DFT results

Within r²SCAN, the (001) surface plane of Mn<sub>3</sub>P [Cmcm, orthorhombic] (thickness t = 5.2 Å) (remark: not the ground state) is found to have a specific surface energy of 1.2 J/m^2.

The (001) surface plane of Ti<sub>3</sub>Rh<sub>2</sub>Pt<sub>2</sub> [C2/m, monoclinic] (thickness t = 12.6 Å) was studied in PET-OMat-S (machine-learned potential), where its specific surface energy equals 1.8 J/m^2.

The (010) surface of Zr2NiSi2 [C2/m] (5.8 Å film) was studied in GGA-PBEsol, where its specific surface energy equals 2.5 J/m^2.

Within GGA-PBEsol, the (110) surface plane of PtAg<sub>3</sub>Zn<sub>4</sub> [P4/mmm, tetragonal] (thickness t = 6.1 Å) is found to have a specific surface energy of 1.3 J/m^2.

Within PET-MAD-S 1.6 (machine-learned potential), the (11-20) surface plane of potassium hexafluorophosphate (KPF<sub>6</sub>) [R-3, rhombohedral] (thickness t = 3.7 Å) is found to have a specific surface energy of 0.1 J/m^2.

Within r²SCAN, the (110) surface plane of TiRuFeAl [F-43m, cubic] (thickness t = 8.4 Å) (remark: doubtful) is found to have a specific surface energy of 2.3 J/m^2.

The (100) surface plane of BaPt<sub>4</sub>Si<sub>4</sub> [I4/m, tetragonal] (thickness t = 16.9 Å) was studied in optPBE-vdW (remark: doubtful: it includes the strain energy of another functional's geometry), where its specific surface energy equals 1.2 J/m^2.

Within r²SCAN, the (100) surface plane of Ir<sub>2</sub>Ni<sub>8</sub>Zn [C2/m, monoclinic] (thickness t = 12.2 Å) is found to have a specific surface energy of 2.8 J/m^2.

The (100) surface plane of CaCu<sub>2</sub>O<sub>3</sub> [Pmmn, orthorhombic] (thickness t = 6.1 Å) was studied in SG4 (remark: doubtful: it includes the strain energy of another functional's geometry), where its specific surface energy equals 0.8 J/m^2.

Within optB88-vdW, the (11-20) surface of NiAu2Sb6 [P-31m] (13.6 Å film) (remark: doubtful: it includes the strain energy of another functional's geometry) is found to have a specific surface energy of 0.7 J/m^2.

Within PET-MAD-S 1.6 (machine-learned potential), the (100) surface plane of CsGaSe<sub>2</sub> [C2/c, monoclinic] (thickness t = 10.5 Å) is found to have a specific surface energy of 0.2 J/m^2.

The (11-20) surface plane of MgCdTe<sub>2</sub> [R3m, rhombohedral] (thickness t = 11.4 Å) was studied in r2SCAN+rVV10+SOC (remark: doubtful: it includes the strain energy of another functional's geometry), where its specific surface energy equals 0.4 J/m^2.

Within HSE, the (100) surface of KCuFCl2 [I4/mcm] (13.9 Å film) (remark: doubtful: it includes the strain energy of another functional's geometry) is found to have a specific surface energy of 0.1 J/m^2.

Within GGA-PBEsol, the (10-10) surface plane of Pd<sub>6</sub>SiSb<sub>2</sub> [P-62m, hexagonal] (thickness t = 6.0 Å) is found to have a specific surface energy of 1.1 J/m^2.

The (100) surface plane of Pb<sub>4</sub>S<sub>2</sub>SeTe [C2/m, monoclinic] (thickness t = 7.0 Å) was studied in r²SCAN, where its specific surface energy equals 0.6 J/m^2.

The (10-10) surface plane of Cs<sub>2</sub>KI<sub>3</sub> [P-3m1, trigonal] (thickness t = 13.6 Å) was studied in r²SCAN, where its specific surface energy equals 0.2 J/m^2.

The (10-10) surface plane of MgSc<sub>2</sub>Hf [R-3m, rhombohedral] (thickness t = 3.7 Å) was studied in r2SCAN+SOC (remark: doubtful: it includes the strain energy of another functional's geometry), where its specific surface energy equals 1.3 J/m^2.

The (001) surface plane of Ni<sub>4</sub>Al [Imma, orthorhombic] (thickness t = 5.9 Å) was studied in GGA-PBEsol, where its specific surface energy equals 2.4 J/m^2.

The (0001) surface of BaSn3 [P63/mmc] (5.4 Å film) was studied in r²SCAN, where its specific surface energy equals 0.4 J/m^2.

The (11-20) surface plane of nickel trifluoride (NiF<sub>3</sub>) [R-3, rhombohedral] (thickness t = 4.8 Å) was studied in r²SCAN (remark: doubtful: the cells may be in different spin or electronic states, so their differences needn't come from the stated change), where its specific surface energy equals 0.8 J/m^2.

The (010) surface of Sc2Pt4AlGe [Amm2] (5.3 Å film) was studied in GGA-PBEsol, where its specific surface energy equals 1.9 J/m^2.

The (11-20) surface plane of CaZnPH [P6<sub>3</sub>mc, hexagonal] (thickness t = 6.0 Å) was studied in r²SCAN, where its specific surface energy equals 0.8 J/m^2.

Within GGA-PBEsol, the (110) surface of MoNi2Cu [P4/mmm] (3.7 Å film) is found to have a specific surface energy of 2.6 J/m^2.

The (010) surface plane of BaBi<sub>2</sub>O<sub>6</sub> [Fddd, orthorhombic] (thickness t = 6.1 Å) was studied in r2SCAN+rVV10, where its specific surface energy equals 0.9 J/m^2.

Within r²SCAN, the (100) surface plane of Al<sub>5</sub>P<sub>2</sub>Sb<sub>3</sub> [I-4m2, tetragonal] (thickness t = 8.3 Å) is found to have a specific surface energy of 0.7 J/m^2.

The (110) surface of ZrNiCuAl [F-43m] (6.5 Å film) was studied in HSE (remark: doubtful: it includes the strain energy of another functional's geometry), where its specific surface energy equals 1.9 J/m^2.

Within GGA-PBEsol, the (110) surface plane of HfAu<sub>2</sub>Zn [Fm-3m, cubic] (thickness t = 9.2 Å) is found to have a specific surface energy of 1.5 J/m^2.

The (100) surface plane of In<sub>2</sub>TeS<sub>4</sub> [I4/m, tetragonal] (thickness t = 14.5 Å) was studied in PBEsol+D3(BJ) (remark: doubtful: it includes the strain energy of another functional's geometry), where its specific surface energy equals 0.5 J/m^2.

Within HISS, the (100) surface plane of Ag<sub>2</sub>Cu<sub>3</sub> [P4/mmm, tetragonal] (thickness t = 4.2 Å) (remark: doubtful: it includes the strain energy of another functional's geometry) is found to have a specific surface energy of 1.2 J/m^2.

The (11-20) surface plane of TiCrC [R3m, rhombohedral] (thickness t = 5.9 Å) was studied in r²SCAN, where its specific surface energy equals 3.0 J/m^2.

The (101) surface of Ti5ZnSb2 [I4/mcm] (6.9 Å film) was studied in GGA-PBEsol, where its specific surface energy equals 1.8 J/m^2.

Within GGA-PBEsol, the (001) surface plane of YAl [Cmcm, orthorhombic] (thickness t = 11.0 Å) is found to have a specific surface energy of 1.3 J/m^2.